Task: estimate the r2SCAN result for Mg2Hf4Zr in #65.
Answer: interband ε2 (0.5 eV) 85, interband ε2 (0.75 eV) 55, interband ε2 (1 eV) 49, interband ε2 (1.25 eV) 42, interband ε2 (1.5 eV) 33 and interband ε2 (2 eV) 19

Q: What does r2SCAN give for Ba2RhGa2 in #12?
A: The interband ε2 (3 eV) is 7.9 and the interband ε2 (5 eV) is 3.7.

Task: estimate the r2SCAN result for Ta3VCr8 in #156.
Answer: interband ε2 (3 eV) 26 and interband ε2 (5 eV) 12

Q: What does r2SCAN give for Mg2ZrCo in P4mm?
A: The interband ε2 (3 eV) is 16 and the interband ε2 (5 eV) is 6.0.

Q: What does r2SCAN give for TiNbAs in #59?
A: The interband ε2 (3 eV) is 18 and the interband ε2 (5 eV) is 12.

Q: What does r2SCAN give for Sc2Pt2Al in #15?
A: The interband ε2 (0.5 eV) is 84, the interband ε2 (0.75 eV) is 48, the interband ε2 (1 eV) is 33, the interband ε2 (1.25 eV) is 24, the interband ε2 (1.5 eV) is 19 and the interband ε2 (2 eV) is 15.

Task: estimate the r2SCAN result for Ce2Ir3Be in #166.
Answer: interband ε2 (0.5 eV) 61, interband ε2 (0.75 eV) 47, interband ε2 (1 eV) 51, interband ε2 (1.25 eV) 45, interband ε2 (1.5 eV) 42 and interband ε2 (2 eV) 31

Task: estimate the r2SCAN result for Ti3Sn in I4/mmm.
Answer: interband ε2 (0.5 eV) 50, interband ε2 (0.75 eV) 41, interband ε2 (1 eV) 37, interband ε2 (1.25 eV) 33, interband ε2 (1.5 eV) 28 and interband ε2 (2 eV) 23

Q: What does r2SCAN give for Ca2Rh3IrGa4 in #115?
A: The interband ε2 (0.5 eV) is 80, the interband ε2 (0.75 eV) is 50, the interband ε2 (1 eV) is 41, the interband ε2 (1.25 eV) is 29, the interband ε2 (1.5 eV) is 27 and the interband ε2 (2 eV) is 19.

Task: estimate the r2SCAN result for CoRhAs in #62.
Answer: interband ε2 (3 eV) 15 and interband ε2 (5 eV) 9.0

Q: What does r2SCAN give for Ag8Zn3In2 in P2/m?
A: The interband ε2 (3 eV) is 5.9 and the interband ε2 (5 eV) is 3.0.

Task: estimate the r2SCAN result for TaFeIr2 in #123.
Answer: interband ε2 (3 eV) 32 and interband ε2 (5 eV) 12